First-principles data

compound  space group  method  K<sub>0</sub> [GPa]
Cd<sub>3</sub>Zn<sub>3</sub>S<sub>2</sub>Se<sub>4</sub>  P3m1, No. 156  Stillinger-Weber (force field)  64